* Pt₅SSe₄Te₅ (P3m1, No. 156), neutral Cu in an interstitial position (Cuᵢ), supercell size: 45 atoms: r2SCAN+rVV10 largest shift of a host atom 0.172 Å
* Zr₄ZnN₃ (P6₃/mmc, No. 194), neutral Zn self-interstitial (Znᵢ), supercell size: 48 atoms: DFT (r2SCAN) largest shift of a host atom 1.329 Å
* Ca3Zn (Cmcm), neutral Zn interstitial, 24-atom cell: DFT (r2SCAN) largest shift of a host atom 0.539 Å
* ZrPd5Ag2 (I4/mmm), neutral H interstitial, 32-atom cell: DFT (r2SCAN) largest shift of a host atom 0.070 Å
* BaTl₂Cr₂O₈ (R-3m, No. 166), neutral O self-interstitial (Oᵢ), supercell size: 26 atoms: DFT (r2SCAN) largest shift of a host atom 0.215 Å
* HfRe3S4Te4 (R3m), neutral Hf interstitial, 24-atom cell: DFT (r2SCAN) largest shift of a host atom 0.116 Å
* YIr₃ (C2/m, No. 12), neutral H in an interstitial position (Hᵢ), supercell size: 36 atoms: DFT (PBEsol) largest shift of a host atom 0.146 Å
* Cd5ZnTe6 (Pm), neutral H interstitial, 24-atom cell: DFT (r2SCAN) largest shift of a host atom 0.636 Å
* Ti₆Bi₂N (P-3m1, No. 164), neutral Bi self-interstitial (Biᵢ), supercell size: 27 atoms: DFT (r2SCAN) largest shift of a host atom 0.938 Å
* SrMg₈Zn₄ (I4/mmm, No. 139), neutral N in an interstitial position (Nᵢ), supercell size: 52 atoms: DFT (r2SCAN) largest shift of a host atom 0.155 Å
* ZnCN2 (R-3m), neutral F interstitial, 32-atom cell: DFT (r2SCAN) largest shift of a host atom 1.258 Å
* ScInAl₆N₈ (C2/m, No. 12), neutral N self-interstitial (Nᵢ), supercell size: 32 atoms: DFT (r2SCAN) largest shift of a host atom 0.650 Å
* Ge₂Si₅ (I-4m2, No. 119), neutral Ge self-interstitial (Geᵢ), supercell size: 70 atoms: DFT (r2SCAN) largest shift of a host atom 2.427 Å
* CdIn₂GeN₄ (I-42m, No. 121), neutral vacancy on the N sublattice (V_N), supercell size: 32 atoms: DFT (r2SCAN) largest shift of a host atom 0.153 Å
* In₂AlTe₄ (I-42m, No. 121), neutral Al self-interstitial (Alᵢ), supercell size: 28 atoms: DFT (r2SCAN) largest shift of a host atom 1.251 Å
* InGa₆As₇ (R3, No. 146), neutral Cu in an interstitial position (Cuᵢ), supercell size: 28 atoms: DFT (r2SCAN) largest shift of a host atom 0.085 Å